Calculated properties

LAK on r2SCAN geometries gives an H atom (neighbours Ga at 1.69 Å (which has 4 O), In at 2.23 Å (5 O); nearest O at 2.52 and 2.54 Å) at an O vacancy holding one H (charge +1; as H on metal; the missing O was bonded to 2 In, 1 Ga and 1 Zn; nearest metals Ga at 2.0 Å, In at 2.3 Å, Zn at 2.3 Å, In at 2.4 Å and Zn at 3.3 Å) in am-InGaZnO4 (remark: such values missed their lab check, which had only other elements; a learned potential made the glass) a ²H quadrupole coupling constant C_Q of 0.050 MHz and a quadrupolar asymmetry parameter η_Q of 0.38.
HSE06 on r2SCAN geometries predicts that an H atom (of a hydroxyl; nearest O at 1.002 and 1.52 Å; its O has In at 2.16 Å (which has 6 O), Zn at 2.21 Å (5 O), In at 2.40 Å (5 O)) at interstitial H (charge -1; as a hydroxyl; nearest metals In at 2.6 Å, In at 2.6 Å, Zn at 2.7 Å, In at 2.8 Å and In at 2.8 Å) in amorphous oxide with a metal composition of In:Ga:Zn = 4:1:1 (remark: such values missed their lab check, which had only other elements; a learned potential made the glass; metals trap two of the electrons, and in HSE06 such forms are almost never as stable as charge +1) has a ²H quadrupole coupling constant C_Q of 0.180 MHz and a quadrupolar asymmetry parameter η_Q of 0.05.
HSE06 on r2SCAN geometries gives an H atom (neighbours In at 1.93 Å (which has 5 O), In at 2.00 Å (5 O), In at 2.41 Å (5 O); nearest O at 2.78 and 2.80 Å) at an O vacancy holding two H (charge +2; as one H on metal and a hydroxyl; the missing O was bonded to 4 In; nearest metals In at 1.9 Å, In at 2.2 Å, In at 2.3 Å, In at 2.5 Å and In at 3.7 Å) in am-In2O3 (remark: such values missed their lab check, which had only other elements; a learned potential made the glass) a ²H quadrupole coupling constant C_Q of 0.054 MHz and a quadrupolar asymmetry parameter η_Q of 0.20.
HSE06 on r2SCAN geometries gives an H atom (neighbours Ga at 1.57 Å (which has 3 O), In at 2.00 Å (4 O); nearest O at 2.44 and 2.45 Å) at an O vacancy holding two H (charge 0; as two H on metals; the missing O was bonded to 1 In, 1 Ga and 2 Zn; nearest metals In at 1.9 Å, Ga at 2.0 Å, Zn at 2.1 Å, Zn at 2.2 Å and Zn at 3.6 Å) in amorphous oxide with a metal composition of In:Ga:Zn = 2:1:1 (remark: such values missed their lab check, which had only other elements; a learned potential made the glass) a ²H quadrupole coupling constant C_Q of 0.081 MHz and a quadrupolar asymmetry parameter η_Q of 0.32.
LAK on r2SCAN geometries gives an H atom (neighbours Zn at 1.66 Å (which has 3 O), Zn at 1.74 Å (4 O); nearest O at 2.53 and 2.70 Å) at interstitial H (charge -1; as H on metal; nearest metals Zn at 1.7 Å, Zn at 1.7 Å, Zn at 2.9 Å, In at 2.9 Å and Zn at 3.1 Å) in non-crystalline In-Zn oxide of metal composition In:Zn = 1:3 (remark: such values missed their lab check, which had only other elements; a learned potential made the glass; usually not the lowest form at this charge) a ²H quadrupole coupling constant C_Q of -0.041 MHz and a quadrupolar asymmetry parameter η_Q of 0.87.
r²SCAN gives an H atom (of a hydroxyl; nearest O at 0.964 and 2.08 Å; its O has Ga at 1.88 Å (which has 5 O), Zn at 2.20 Å (5 O)) at interstitial H (charge -1; as a hydroxyl; nearest metals Ga at 2.6 Å, Zn at 2.7 Å, Ga at 3.1 Å, Ga at 3.2 Å and Ga at 3.3 Å) in non-crystalline Ga-Zn oxide of metal composition Ga:Zn = 5:1 (remark: such values missed their lab check, which had only other elements; a learned potential made the glass; metals trap two of the electrons, and in HSE06 such forms are almost never as stable as charge +1; includes a lasting rearrangement of the glass) a ²H quadrupole coupling constant C_Q of 0.300 MHz and a quadrupolar asymmetry parameter η_Q of 0.02.
r²SCAN gives an H atom (neighbours Ga at 1.70 Å (which has 4 O), In at 1.79 Å (5 O); nearest O at 2.39 and 2.43 Å) at an O vacancy holding one H (charge -1; as H on metal; the missing O was bonded to 2 In and 2 Ga; nearest metals In at 2.0 Å, In at 2.3 Å, Ga at 2.3 Å, Ga at 2.3 Å and In at 2.9 Å) in amorphous In-Ga-Zn oxide (In:Ga:Zn = 3:2:1) (remark: such values missed their lab check, which had only other elements; a learned potential made the glass; it may ionize in a larger cell; metals trap two of the electrons, and in HSE06 such forms are almost never as stable as charge +1) a ²H quadrupole coupling constant C_Q of 0.086 MHz and a quadrupolar asymmetry parameter η_Q of 0.18.
HSE06 on r2SCAN geometries gives an H atom (of a hydroxyl; nearest O at 0.987 and 1.75 Å; its O has Zn at 2.01 Å (which has 4 O), Ga at 2.04 Å (5 O), Zn at 2.23 Å (5 O)) at interstitial H (charge +1; as a hydroxyl; nearest metals In at 2.5 Å, Zn at 2.5 Å, Zn at 2.5 Å, Ga at 2.7 Å and Ga at 3.0 Å) in amorphous In-Ga-Zn oxide (In:Ga:Zn = 3:1:2) (remark: such values missed their lab check, which had only other elements; a learned potential made the glass) a ²H quadrupole coupling constant C_Q of 0.225 MHz and a quadrupolar asymmetry parameter η_Q of 0.09.